## LaAgPb (P63mc)
SOGGA results
density of states N(E) averaged over approximately E_F ± 0.2 eV: 0.201 states/eV per atom

## Ni6GaAl5 (Cmmm), (0 1 0) surface, 6.1 Å thin film
DFT (LDA) results
remark: doubtful
density of states N(E) averaged over approximately E_F ± 0.2 eV: 0.491 states/eV per atom

## Pd5Ag4 (I4/mmm), (1 0 0) surface, 8.4 Å thin film
DFT (PBEsol) results
density of states N(E) averaged over approximately E_F ± 0.2 eV: 0.832 states/eV per atom

## ZrAu2, thin (100)-oriented layer, slab thickness of about 7 Å
DFT (PBEsol) results
density of states N(E) averaged over approximately E_F ± 0.2 eV: 0.830 states/eV per atom

## ZrSeTe (P6_3mc), 2D form, layer count 2
optB86b-vdW results
density of states N(E) averaged over approximately E_F ± 0.2 eV: 0.245 states/eV per atom

## TiIrPdCu (F-43m), (1 1 0) surface, 6.4 Å thin film
r2SCAN+SOC results
density of states N(E) averaged over approximately E_F ± 0.2 eV: 0.500 states/eV per atom

## LaCuNiGe2 (I-4m2)
WC results
density of states N(E) averaged over approximately E_F ± 0.2 eV: 0.461 states/eV per atom

## HfSbSe4 (C2/m), sheet, 4 layers
rVV10 results
density of states N(E) averaged over approximately E_F ± 0.2 eV: 0.465 states/eV per atom

## Ge3C (Imm2)
AM05 results
density of states N(E) averaged over approximately E_F ± 0.2 eV: 0.207 states/eV per atom

## Hf3ZrCN2 (R3m), (11-20) surface, 6.4 Å thin film
DFT (LDA) results
density of states N(E) averaged over approximately E_F ± 0.2 eV: 0.617 states/eV per atom

## SrMgAg2In2 (P-3m1)
WC results
density of states N(E) averaged over approximately E_F ± 0.2 eV: 0.420 states/eV per atom

## Ta2Nb2Mn (I4/mmm)
HISS results
density of states N(E) averaged over approximately E_F ± 0.2 eV: 0.671 states/eV per atom